Computed values

According to ωB97M-V/SMD//B3LYP-D4, neutral aqueous hydrolysis of GaF2(H2O)–NHGa(OH)2(H2O) (a cluster mimicking GaN) at the Ga–N bond (hydrolytic cleavage in neat water with 3 additional explicit waters) (remark: this method missed its lab check; the metal has fewer neighbors than in many solids, so may react far more easily than its film; the metal may hold too few waters; ωB97M-V's barriers on metals are below measured ones; forms with a further bridge, which can be much lower, were left out) has a gas-phase electronic part of the Gibbs energy barrier at 25 °C of 67.2 kJ/mol, a continuum solvation part of the Gibbs energy barrier at 25 °C of 1.6 kJ/mol, a zero-point part of the Gibbs energy barrier at 25 °C of -9.9 kJ/mol, a thermal enthalpy part of the Gibbs energy barrier at 25 °C of 1.1 kJ/mol and an entropic (-TΔS) part of the Gibbs energy barrier at 25 °C of -3.5 kJ/mol.
At the ωB97M-V/SMD//B3LYP-D4 level, the aqueous cleavage of the Si-O bond of Si(OH)3-OSi(OH)2F (a cluster model of SiO2) by OH⁻ (3 further explicit waters, etchant at 1 mol/L, associative path) (remark: this method missed its lab check) shows a gas-phase electronic part of the Gibbs energy barrier at 25 °C of 60.3 kJ/mol, a continuum solvation part of the Gibbs energy barrier at 25 °C of 0.7 kJ/mol, a zero-point part of the Gibbs energy barrier at 25 °C of -3.9 kJ/mol, a thermal enthalpy part of the Gibbs energy barrier at 25 °C of -8.4 kJ/mol and an entropic (-TΔS) part of the Gibbs energy barrier at 25 °C of 19.5 kJ/mol.
At the ωB97M-V/SMD//B3LYP-D4 level, H2O2/F⁻ oxidation of the Ge-Ge bond in Ge(OH)3-GeH3, a cluster model of germanium, in water (multi-step oxidation pathway, 3 extra explicit waters, 1 mol L⁻¹ pre-associated etchant) (remark: this method missed its lab check; probably too high, as this functional overestimates saddles with a long O-O bond; ωB97M-V's barriers for Ge and SiGe are far above those from measured etch rates) shows a gas-phase electronic part of the Gibbs energy barrier at 25 °C of -35.1 kJ/mol, a continuum solvation part of the Gibbs energy barrier at 25 °C of 104.0 kJ/mol, a zero-point part of the Gibbs energy barrier at 25 °C of -4.8 kJ/mol, a thermal enthalpy part of the Gibbs energy barrier at 25 °C of -1.9 kJ/mol and an entropic (-TΔS) part of the Gibbs energy barrier at 25 °C of 57.9 kJ/mol.
According to ωB97M-V/SMD//B3LYP-D4, the Si-H bond of Si(SiH3)2(OH)-H, a model cluster for silicon, oxidized by aqueous peroxyacetic acid in the presence of HF (multi-step oxidation pathway, 3 extra explicit waters, 1 mol L⁻¹ pre-associated etchant) (remark: this method missed its lab check) has a gas-phase electronic part of the Gibbs energy barrier at 25 °C of 51.6 kJ/mol, a continuum solvation part of the Gibbs energy barrier at 25 °C of 1.1 kJ/mol, a zero-point part of the Gibbs energy barrier at 25 °C of -0.4 kJ/mol, a thermal enthalpy part of the Gibbs energy barrier at 25 °C of -1.6 kJ/mol and an entropic (-TΔS) part of the Gibbs energy barrier at 25 °C of 57.0 kJ/mol.